Calculated properties

Crystal  Symmetry  System  Theory  Work function [eV]
Hf20C16Sb8I  P-3m1  (0001) surface  r2SCAN+rVV10  6.0
Sc$_{2}$O  P$\bar{3}$m1, No. 164  (01$\bar{1}$2) slab  r2SCAN+rVV10  3.3
TiNbIr$_{2}$B$_{5}$  P$\bar{3}$m1, No. 164  (01$\bar{1}$4) slab  DFT-r2SCAN  4.7
CuCdZnTe$_{3}$  P$\bar{3}$m1, No. 164  (0001) slab  DFT-PBEsol  5.8
ScTaGe  P4/nmm, No. 129  (001) slab  DFT-r2SCAN  2.6
BaRhPdInPb  P4/nmm, No. 129  (101) slab  DFT-r2SCAN  2.8
Ca8Sn2Te9  P-3m1  (01-16) surface  DFT-r2SCAN  4.4
VMo$_{2}$Si$_{6}$  Immm, No. 71  (112) slab  DFT-r2SCAN  4.3
LiRh$_{8}$CuIn$_{10}$  P4/m, No. 83  (122) slab  r2SCAN+rVV10  4.6
Ta$_{2}$Co$_{3}$Al  P6$_{3}$/mmc, No. 194  (10$\bar{1}$2) slab  DFT-r2SCAN  4.1
Zr$_{3}$O$_{2}$  R$\bar{3}$c, No. 167  (10$\bar{1}$0) slab  DFT-r2SCAN  3.3
FeCoP2  P21/m  (001) surface, no spin  DFT-r2SCAN  5.3